Calculated properties

triclinic Sr2Sc2(B2O5)(BO3)2 in P-1, no. 2 | DD-r2SCANH with spin-orbit coupling | lowest direct band-to-band transition energy minus band gap in DD-r2SCANH: 0.03 eV
orthorhombic Rb2CuAs in Cmcm, no. 63 | HSEsol | theoretical band-gap energy: 1.70 eV
CsCrBr2Cl in Pbcn | r2SCAN+rVV10 | theoretical density: 4.17 g/cm³ | formation energy with respect to competing phases: -2 meV/atom | atomization energy per atom: 3.37 eV per atom
Li2NiMn2O6 in C2/m | r2SCAN meta-GGA (remark: the magnetic order is undecided) | net spin moment: 0.00 μ_B/atom
CeMo4O13 in Cmm2 | r2SCAN meta-GGA | enthalpy of formation: -2.31 eV per atom
monoclinic ZrBrCl in C2/m, no. 12 | r2SCAN+rVV10 | enthalpy of formation: -1.75 eV per atom
rhombohedral TlMn3AlO8 in R3m, no. 160 | HSE06 hybrid DFT | theoretical band-gap energy: 3.15 eV
RbHS in P4/nmm | r2SCAN meta-GGA | V/N: 23.7 Å³ per atom
triclinic NaFe2O4 in P-1, no. 2 | r2SCAN+U+rVV10 | enthalpy of formation: -1.56 eV per atom
triclinic Li5Cr8Mo3O19 in P1, no. 1 | r2SCAN+U | V/N: 9.9 Å³ per atom
hexagonal Li3Mg2Si in P63/mmc, no. 194 | DFT (PBE) | theoretical band-gap energy: 0.00 eV
orthorhombic ScCo5 in Cmmm, no. 65 | r2SCAN meta-GGA | net spin moment: 1.31 μ_B/atom
monoclinic As2Te12Cl4 in C2, no. 5 | r2SCAN+D4 | enthalpy of formation: -0.23 eV per atom
NH4Se3F in P-1 | r2SCAN+D4 | theoretical density: 3.44 g/cm³ | formation energy with respect to competing phases: 49 meV/atom
tetragonal Mg2CdSb2 in P-4m2, no. 115 | r2SCANh | theoretical band-gap energy: 1.27 eV
monoclinic MgTi2TaN5 in Cm, no. 8 | DFT (PBEsol) | V/N: 10.9 Å³ per atom